Calculated properties

| Compound | Symmetry | experiment | Method | Result |
|---|---|---|---|---|
| ZnMn3Nb3Si2 | P-62c, no. 190 | - | r2SCAN+DMFT at 600 K with a fixed double counting, paramagnetic | paramagnet's gap by DMFT 0.0 eV; largest instantaneous local moment along one axis by DMFT 2.19 μB |
| GaMnSi | P4/mmm, no. 123 | - | r2SCAN | formation energy -0.15 eV per atom |
| TaSb2 | C2/m, no. 12 | - | r2SCAN | formation energy -0.18 eV per atom |
| Ga2B | C2/m, no. 12 | - | r2SCAN | net magnetic moment 0.00 μB per atom |
| Nb2TaO5 | R-3, no. 148 | - | r2SCAN | formation energy -2.67 eV per atom |
| (14-50)-oriented S surface | R-3, no. 148 | - | r2SCAN+D4 | surface energy 0.17 J/m² |
| Al3ScO6 | P-3m1, no. 164 | - | r2SCAN | formation energy -3.13 eV per atom |
| Li2Pd(OH)6 | P-3 | - | r2SCAN+rVV10 | net magnetic moment 0.00 μB per atom |
| Sb2Si3S6 | I-43m, no. 217 | - | r2SCAN+rVV10 | shear modulus 21 GPa; Young's modulus 52 GPa |
| ScSi3 | Cmcm, no. 63 | - | r2SCAN | density 3.03 g/cm³; energy above competing phases 198 meV/atom; cohesive energy 4.74 eV/atom; states at Fermi level 0.42 per eV per atom |
| Co3B | Pnma | density = 8.13 g/cm³ (orthorhombic, theoretical density) | r2SCAN | density 8.43 g/cm³; energy above competing phases 36 meV/atom; cohesive energy 5.20 eV/atom; states at Fermi level 0.78 per eV per atom |
| In3Rh4Zr | I4/mmm, no. 139 | - | r2SCAN | bulk modulus 175 GPa |